Computed values

At the r2SCAN meta-GGA level, tetragonal HfZn2Si (P4/mmm) shows a permittivity at 633 nm (ε1) of 7.9 and a permittivity at 633 nm (ε2) of 20.